Simulation summary

Formula  Symmetry  System  Functional  Remark  Result
InGaZnO4  P2/m  defect pair of substitutional Sn on the Ga site and substitutional N on the O site, Ga and Zn ordered in rows, charge +1, spin 1/2, on the O site with 2 Ga and 2 Zn at a mean 2.03 Å, about C1 symmetry, nucleus: Zn with 3 O at 1.95 to 1.99 Å and 1 N at 1.98 Å, 1.98 Å from the atom with the most spin  HSE  -  quadrupole coupling constant of ⁶⁷Zn 8.52 MHz; quadrupole asymmetry parameter 0.62; Voronoi spin population of the atom 0.004 electrons; s-orbital spin population in the atom's PAW sphere -0.005 electrons; integrated p spin density inside the atomic PAW sphere -0.005 electrons; d-orbital spin population in the atom's PAW sphere 0.012 electrons
ZnO  -  substitutional Sn on the Zn site, charge +1, spin 1/2, about C3v symmetry, nucleus: Zn with 4 O at 1.95 to 2.04 Å, 3.31 Å from the atom with the most spin, mean of 3 alike  DD-PBE0 on HSE06 geometries  probably depends on the cell's size  quadrupole coupling constant of ⁶⁷Zn 14.7 MHz; Voronoi spin population of the atom 0.010 electrons